Crystal  Symmetry  Method  Result
orthorhombic Al7Mn5Ca  Imm2, No. 44  r²SCAN  density 4.04 g/cm³; cohesive energy 3.59 eV/atom; states at Fermi level 0.561 per eV per atom
V2Au3P3  Pmmn  r2SCAN+rVV10  density 10.76 g/cm³; energy above competing phases 78 meV/atom; cohesive energy 4.41 eV/atom; states at Fermi level 0.31 per eV per atom
AuGa3O6  P2/m  r²SCAN  density 6.75 g/cm³; energy above competing phases 33 meV/atom; cohesive energy 4.47 eV/atom
orthorhombic GaSrS3  Pbca, No. 61  r²SCAN  density 3.58 g/cm³; energy above competing phases 27 meV/atom; cohesive energy 4.13 eV/atom